Formula; Symmetry; System; Theory; Result
monoclinic ordered TiGe₀.₄Si₀.₆; P2/m; at 3 GPa; r2SCAN meta-GGA; "distance from germanium to the furthest atom in its first coordination sphere 2.840 angstrom; change in cell volume -2.061 %"
monoclinic Sn₃Ge₇Si₂; Cm; -2% biaxial strain parallel to (010); r2SCAN meta-GGA; "distance from germanium to the furthest atom in its first coordination sphere 2.622 angstrom; strain perpendicular to the (010) plane 1.048 %"
C54 TiGe2; Fddd; +3% uniaxial strain along [100]; r2SCAN meta-GGA; "distance from germanium to the furthest atom in its first coordination sphere 2.985 angstrom; average strain perpendicular to the loading direction -0.383 %"
orthorhombic Sr₃GeO; Pnma; at 4 GPa; r2SCAN meta-GGA; "distance from germanium to the furthest atom in its first coordination sphere 3.500 angstrom; change in cell volume -6.737 %"
orthorhombic SnIn₂GeP₄; Fmm2; -1.5% biaxial strain parallel to (001); r2SCAN meta-GGA; "distance from germanium to the furthest atom in its first coordination sphere 2.357 angstrom; strain perpendicular to the (001) plane 2.208 %"
orthorhombic germanium monosulfide; Imma; at 6 GPa; r2SCAN+D3(BJ); "distance from germanium to the furthest atom in its first coordination sphere 2.385 angstrom; change in cell volume -14.59 %"
Ag6Ge2O7; P21; +1% uniaxial strain along [001]; HSE06 hybrid DFT; "distance from germanium to the furthest atom in its first coordination sphere 1.796 angstrom; average strain perpendicular to the loading direction -0.399 %"
monoclinic Mg₂Ge₂P₃As; Pm; uniaxially strained by -1% along [001]; r2SCAN meta-GGA; "distance from germanium to the furthest atom in its first coordination sphere 2.580 angstrom; average strain perpendicular to the loading direction 0.278 %"
orthorhombic SnGe₂SiO₈; Cmmm; uniaxially strained by +0.8% along [010]; r2SCAN meta-GGA; "distance from germanium to the furthest atom in its first coordination sphere 1.912 angstrom; average strain perpendicular to the loading direction -0.079 %"
orthorhombic ordered Si₁.₅Ge₀.₅C; C222; at 6 GPa; r2SCAN meta-GGA; "distance from germanium to the furthest atom in its first coordination sphere 2.242 angstrom; change in cell volume -3.656 %"
orthorhombic Ti₂MoGe₂Si₄; C222; -0.75% biaxial strain parallel to (100); r2SCAN meta-GGA; "distance from germanium to the furthest atom in its first coordination sphere 2.751 angstrom; strain perpendicular to the (100) plane 0.271 %"
monoclinic PtPdNi₂SiGe₃; Pm; uniaxially strained by -2.4% along [001]; r2SCAN meta-GGA; "distance from germanium to the furthest atom in its first coordination sphere 2.789 angstrom; average strain perpendicular to the loading direction 0.816 %"